breakup of surface-bound RhCl(PF3)2 into adsorbed RhCl(PF3) and PF3 fragments on the (111) face of rhodium already carrying 5.7 NH per square nanometer, 1.57 nm² cell | harmonic transition-state theory on rev-vdW-DF2 (remark: this method missed its lab check on clean surfaces' barriers; the barrier may be too high, as the path starts above the reactants' lowest state; an earlier saddle may be higher; may be too fast, as any rise to the separated fragments isn't counted) | log10 k_fwd (s⁻¹) at 200 °C 5.2 | log10 k_fwd (s⁻¹) at 300 °C 6.4 | log10 k_fwd (s⁻¹) at 400 °C 7.2 | log10 of the reactive uptake coefficient at 300 °C, excluding site blocking by the layer 0.0
decomposition of the OH adsorbate to H and O adatoms on aluminum-terminated Al3Ti(110) | harmonic transition-state theory on optB88-vdW//rev-vdW-DF2 (remark: the same calculation in rev-vdW-DF2 missed its lab check on barriers) | log10 k_fwd (s⁻¹) at 200 °C 8.5 | log10 k_fwd (s⁻¹) at 300 °C 9.3 | log10 k_fwd (s⁻¹) at 400 °C 9.8 | log₁₀(k_−1/s⁻¹), reverse step, per site with θ = 1 for each reacting adsorbate, T = 300 °C 1.7
the reaction MoO(OH)F2* + H* → MoOF2* + H2O* on Mo(110) | harmonic transition-state theory on RPBE//rev-vdW-DF2 (remark: the saddle is only one stage's, and another may be higher; DFT didn't follow the whole path) | log10 of the forward rate constant in s⁻¹ at 200 °C, per site at unit coverages -2.9 | log10 of the forward rate constant in s⁻¹ at 300 °C, per site at unit coverages 0.1 | log10 of the forward rate constant in s⁻¹ at 400 °C, per site at unit coverages 2.2 | log₁₀(k_−1/s⁻¹), reverse step, per site with θ = 1 for each reacting adsorbate, T = 300 °C 7.0
elementary step CH3CO* + * → CH2CO* + H* on Ir(111) | harmonic transition-state theory on optB88-vdW//rev-vdW-DF2 (remark: the same calculation in rev-vdW-DF2 missed its lab check on barriers) | log10 k_fwd (s⁻¹) at 200 °C 1.8 | log10 k_fwd (s⁻¹) at 300 °C 3.5 | log10 k_fwd (s⁻¹) at 400 °C 4.8 | log₁₀(k_−1/s⁻¹), reverse step, per site with θ = 1 for each reacting adsorbate, T = 300 °C 6.4